Computed values

With HSE, we obtain for rhombohedral F3LiMoNa2O3 (space group R3, #146) a theoretical smallest direct gap of 5.791 eV.